{"formula": "YBO2Se", "sg": "Cmc21", "case": "+2.4% uniaxial strain along [010]", "xc": "AM05", "E_strain [meV per atom]": 2.107, "uniaxial stress (tension positive) [GPa]": 1.441}
{"formula": "In7GaAs4Bi4", "sg": "Pm", "case": "-1% uniaxial strain along [010]", "xc": "DFT-r2SCAN", "E_strain [meV per atom]": 0.552, "uniaxial stress (tension positive) [GPa]": -0.533}